First-principles data

Sc4GeTeSe2 (space group P2/m), neutral Sc vacancy (next to 2 Ge, 3 Se and 1 Te), 32-atom cell / SOGGA11 / density of states N(E) averaged over approximately E_F ± 0.4 eV: 0.366 states/eV per atom
MoCo5Pt6 (space group Immm) / PBEsol / density of states N(E) averaged over approximately E_F ± 0.4 eV: 1.138 states/eV per atom / electron spin polarization in an energy window around E_F: -52.95 % / polycrystalline shear modulus in the Voigt-Reuss-Hill approximation: 133.2 GPa / isotropic Young's modulus in the Voigt–Reuss–Hill (VRH) scheme: 341.0 GPa / largest local magnetic moment (spin contribution): 1.887 μ_B / ν_H: 0.280
Sc6Te5BrS6 (space group No. 12), small pair separation / PBEsol / density of states N(E) averaged over approximately E_F ± 0.4 eV: 0.291 states/eV per atom / pair binding energy (negative = bound): -0.941 eV
Ca2Ru2O7 (calcium ruthenium oxide) (space group No. 141) / LDA / density of states N(E) averaged over approximately E_F ± 0.4 eV: 0.674 states/eV per atom
WTiC2 (tungsten titanium carbide) (space group No. 157) / r²SCAN+SOC / density of states N(E) averaged over approximately E_F ± 0.4 eV: 0.410 states/eV per atom
Sc3NiGa3Si2 (scandium nickel gallium silicide) (space group No. 157), neutral vacancy on the Sc sublattice, 27-atom simulation cell / LDA / density of states N(E) averaged over approximately E_F ± 0.4 eV: 0.412 states/eV per atom
Co-Ag compound CoAg (space group No. 164) / r2SCAN / density of states N(E) averaged over approximately E_F ± 0.4 eV: 0.681 states/eV per atom / electron spin polarization in an energy window around E_F: -63.13 % / largest local magnetic moment (spin contribution): 2.100 μ_B
PtNi12Sb3 (platinum nickel antimonide) (space group No. 123), Zn on the Ni site (site 5 of 5), doped with 4.17% zinc / r2SCAN / density of states N(E) averaged over approximately E_F ± 0.4 eV: 1.059 states/eV per atom
NbNiTe5 (niobium nickel telluride) (space group No. 63) / HSE06+D3(BJ) / density of states N(E) averaged over approximately E_F ± 0.4 eV: 0.257 states/eV per atom
TaWMo2 (space group P4/mmm), neutral Ta-on-W antisite, 32-atom cell / r²SCAN-L / density of states N(E) averaged over approximately E_F ± 0.4 eV: 0.496 states/eV per atom
La-Y-Hf compound La7YHf6 (space group No. 38) / r²SCAN+SOC / density of states N(E) averaged over approximately E_F ± 0.4 eV: 1.242 states/eV per atom
Hf2TiN2 (hafnium titanium nitride) (space group No. 12), S on the N site (next to 5 Hf and 1 Ti), substituted fraction x = 1/12 / optPBE-vdW / density of states N(E) averaged over approximately E_F ± 0.4 eV: 0.458 states/eV per atom